Computed values

DFT-LDA predicts that Ta₃WAs₄ (No. 2) (remark: doubtful: it includes the strain energy of another functional's geometry) has an energy relative to the Cc order of 3.087 meV/atom.
TM predicts that MgCd₂Te₃ (No. 8) (Cm configuration) (remark: doubtful: it includes the strain energy of another functional's geometry) has an energy relative to the Cc order of 0.050 meV/atom.
GGA-PBEsol predicts that HgZn2Te3 (Cm) (Cm order) has an energy relative to the Cc order of 7.391 meV/atom and a hole mass (harmonic mean over directions) of 0.101 m_e.
BEEF-vdW predicts that Cu₂SiTe₃ (No. 8) (Cm configuration) (remark: doubtful: it includes the strain energy of another functional's geometry) has an energy relative to the Cc order of 64.87 meV/atom.
HISS gives CuInSeS (No. 9) (P1 ordering, 67% unlike pairs) (remark: doubtful: it includes the strain energy of another functional's geometry) an energy relative to the Cc order of 0.054 meV/atom.